ωB97X-D3(BJ) run on gaseous AlCl(OtBu)⁺, singlet, rearranged, cation of: (tert-butoxo)chloroaluminium finished: Al-Cl distance = 2.012 Å, Al-O distance = 1.661 Å
ωB97X-D3(BJ) run on gaseous AlCl(OH2), name: aquachloroaluminium finished: Al-Cl distance = 2.200 Å, Al-O distance = 2.377 Å, Cl-Al-O angle = 82 degrees
PBE0-D3(BJ) run on gaseous AlCl2Br finished: Al-Cl distance (centre to ligand) = 2.070 Å, Al-Br distance (centre to ligand) = 2.220 Å, intrinsic atomic orbital charge on the central Al = 0.97 e, Bader charge on the central Al = 2.37 e
PBE0-D3(BJ) run on gaseous AlCl3(NCMe), NCMe: acetonitrile finished: Al-Cl distance (centre to ligand) = 2.107 Å, Al-N distance (centre to ligand) = 1.969 Å, intrinsic atomic orbital charge on the central Al = 0.98 e, Bader charge on the central Al = 2.46 e
PBE0-D3(BJ) run on gaseous AlCl3(NHMe2) finished: Al-Cl distance (centre to ligand) = 2.116 Å, Al-N distance (centre to ligand) = 1.992 Å, intrinsic atomic orbital charge on the central Al = 0.97 e, Bader charge on the central Al = 2.44 e
ωB97X-D3(BJ) run on intermediate in the gas-phase ligand-exchange reaction SnCl2 + AlH3 → SnHCl + AlH2Cl, on the singlet surface, new bonds made with the old ones still present finished: Al-Cl distance (bond that the reaction forms) = 2.27 Å, Al-Cl Mayer bond order (bond that the reaction forms) = 0.68
ωB97X-D3(BJ) run on gas-phase ligand-exchange reaction AlCl3 + SiH2I2 → AlCl2I + SiH2ClI finished: Al-Cl distance (reacting bond in the first reactant) = 2.07 Å, Al-Cl Mayer bond order (reacting bond in the first reactant) = 1.27, Hirshfeld charge on the Al in the first reactant = 0.54 e, Si-I distance (reacting bond in the second reactant) = 2.41 Å, Si-I Mayer bond order (reacting bond in the second reactant) = 1.18, Hirshfeld charge on the Si in the second reactant = 0.24 e
ωB97X-D3(BJ) run on TS for the homogeneous vapor-phase exchange of ligands that converts NbCl5 and AlH(CH3)2 into NbHCl4 and Al(CH3)2Cl, singlet pathway, elementary step 2 of 2 finished: Al-Cl distance (bond that the reaction forms) = 2.22 Å, Al-Cl Mayer bond order (bond that the reaction forms) = 0.74